[r2SCAN+rVV10] one Cs atom on free-standing monolayer 1H-MoSe2 with one Mo vacancy, where it lands: Bader charge of Cs = 0.89 e, Hirshfeld moment of Cs = 0.02 μB, net spin moment = 5 μB, shortest Cs-Se distance = 3.49 Å